DFT results

Formula, Symmetry, System, Functional, Result
hafnium iridium silicide (HfIrSi2), "Pmn21, orthorhombic", -, AM05, electronic DOS in a window of about ±0.2 eV centered on the Fermi energy 0.403 states/eV per atom
intermetallic CuAu2AgIn, "P3m1, trigonal", -, PBEsol, electronic DOS in a window of about ±0.2 eV centered on the Fermi energy 0.301 states/eV per atom
Pt3Pd, Pm-3m, -, r2SCAN, electronic DOS in a window of about ±0.2 eV centered on the Fermi energy 1.744 states/eV per atom; ħω_p (directional average) 7.638 eV; directionally averaged resistivity–mean free path product 4.403 10⁻¹⁶ Ω m²
CoTeI, "Pmmn, orthorhombic", under an applied pressure of 2 GPa, rVV10, electronic DOS in a window of about ±0.2 eV centered on the Fermi energy 0.566 states/eV per atom
A15 Nb3Ge, -, +3% uniaxial deformation along [001], OFR2, electronic DOS in a window of about ±0.2 eV centered on the Fermi energy 1.147 states/eV per atom; uniaxial stress (tension positive) 5.359 GPa
Ba2Ir2CoRhB4, "C222, orthorhombic", -, PBEsol, electronic DOS in a window of about ±0.2 eV centered on the Fermi energy 0.275 states/eV per atom
magnesium aluminum silicide (MgAl2Si2), "P-3m1, trigonal", -, vdW-DF-cx, electronic DOS in a window of about ±0.2 eV centered on the Fermi energy 0.171 states/eV per atom
intermetallic HfCoZn, "Cmcm, orthorhombic", +0.75% uniaxial deformation along [100], WC, electronic DOS in a window of about ±0.2 eV centered on the Fermi energy 0.542 states/eV per atom